KAgMoBr6 (space group C2/c) by r2SCAN+U+rVV10 => Mo–Br nearest-neighbor distance 2.58 angstrom, Ag–Br nearest-neighbor distance 2.64 angstrom, K–Br nearest-neighbor distance 3.18 angstrom
molybdenum antimonide (MoSb2) (space group C2/m) by r2SCAN => Mo–Sb nearest-neighbor distance 2.75 angstrom
palladium platinum antimonide (Pd5Pt6Sb) (space group Immm) by r2SCAN => Pd–Pt nearest-neighbor distance 2.76 angstrom, nearest-neighbour spacing d(Pt–Pt) 2.77 angstrom, Pd–Sb nearest-neighbor distance 2.78 angstrom, nearest-neighbour spacing d(Pd–Pd) 2.79 angstrom
LaYIn2 intermetallic (space group P4/mmm) by r2SCAN => La–In nearest-neighbor distance 3.35 angstrom, Y–In nearest-neighbor distance 3.35 angstrom
CrPd12Au3 intermetallic (space group P4/mmm) by r2SCAN => Cr–Pd nearest-neighbor distance 2.72 angstrom, nearest-neighbour spacing d(Pd–Pd) 2.72 angstrom, Pd–Au nearest-neighbor distance 2.79 angstrom
sodium lithium vanadium fluoride (NaLi2VF6) (space group R3) by r2SCAN+U => Li–F nearest-neighbor distance 1.90 angstrom, V–F nearest-neighbor distance 1.95 angstrom, Na–F nearest-neighbor distance 2.20 angstrom
SnBiAsS (space group Pmm2) by r2SCAN+rVV10 => Sn–S nearest-neighbor distance 2.72 angstrom, Bi–As nearest-neighbor distance 2.77 angstrom
Ca2PdGa5 (space group Cmcm) by r2SCAN => Pd–Ga nearest-neighbor distance 2.47 angstrom, nearest-neighbour spacing d(Ga–Ga) 2.56 angstrom, Ca–Ga nearest-neighbor distance 3.06 angstrom